sodium cyanate (NaOCN) (space group Cm), spin-restricted / r2SCAN meta-GGA / formation energy -1.0 eV/atom
interface of Ge0.15625Si0.84375 with Ge0.875Si0.125, pseudomorphic on Ge(001) / HSE06+SOC / electron barrier from the first layer into the second 0.664 eV / hole barrier from the first layer into the second -0.363 eV / computed first layer's gap 0.510 eV / computed second layer's gap 0.811 eV
trigonal CaMg2As2(0001) on a cubic SrTiO3(110) substrate / r2SCAN+rVV10 / work of separation 0.923 J/m² / shortest distance across 1.96 Å / interface dipole 0.110 eV
Y on GaAs(001) / r2SCAN meta-GGA / interface energy -3.67 J/m²
interface between Hf3Cd and amorphous Al2O3 / r2SCAN with HSE06 band edges (remark: a learned potential made the glass; doubtful) / hole barrier 4.63 eV
cubic Pt(111) on a rhombohedral NdAlO3(0001) substrate / r2SCAN+rVV10 / shortest distance across 2.09 Å / interface dipole 1.24 eV
Nb(110) on YOF(0001) (rhombohedral oxyfluoride structure) / r2SCAN+rVV10 / spacing 2.32 Å
hexagonal AlN(0001)A on a trigonal CaMg2N2(0001) substrate / r2SCAN+rVV10 / work of separation 2.31 J/m² / shortest distance across 1.95 Å / interface dipole 0.267 eV
monoclinic LaTaO4(100) on an orthorhombic YScO3(001) substrate, coincidence cell 2 / r2SCAN+rVV10 / work of separation 1.68 J/m² / shortest distance across 2.26 Å / interface dipole -0.673 eV
cubic TiN(100) on a trigonal Li2ZrF6(10-10) substrate / r2SCAN+rVV10 / shortest distance across 2.28 Å / interface dipole 0.370 eV
copper scandium sulfide CuScS2 (space group P3m1) / r2SCAN meta-GGA / density 3.96 g/cm³ / energy above competing phases -30 meV/atom / cohesive energy 4.95 eV/atom
tetragonal InGaSb2(001) [zincblende (100)] with a tetragonal YSi2(001) overlayer / r2SCAN+rVV10 with HSE06 band edges (remark: this method failed a lab check: a barrier's change between two metals on one substrate) / electron barrier 0.0668 eV / hole barrier 0.0457 eV